| Compound | Case | Method | Remark | Result |
|---|---|---|---|---|
| thermal ALD of CoSi2 on Co/Si-terminated CoSi2(110) from Co(EtCp)2, then SiH3N(CH3)2 | doses: 10 Pa for 2 s then 100 Pa for 10 s, with 5 s purges | a mean-field microkinetic model on optB88-vdW//rev-vdW-DF2 (worse than guessing on published processes) | this model missed its lab check; growth from the precursor alone may be false; the model has no sink for the precursor's carbon, so any that stays limits growth; no growth of CoSi2, with solid C favoured; that may be false, as this functional puts deposition too far uphill | net Co growth per cycle (400 °C) 0.00 atoms/nm²; net Si growth per cycle (400 °C) 0.00 atoms/nm² |
| two-step (AB) thermal ALD of Co on single-crystal Co(0001), A = Co(CH2CHCH2)(CO)3, B = H2O2 | doses: 10 Pa for 2 s then 100 Pa for 10 s, with 5 s purges | a mean-field microkinetic model on r2SCAN+rVV10//rev-vdW-DF2 (worse than guessing on published processes) | this model missed its lab check; the model has no sink for the precursor's carbon, so any that stays limits growth; saturation is unsure, as dense layers rebuild the surface; self-limited growth, with solid C favoured | net Co growth per cycle (200 °C) 1.4 atoms/nm² |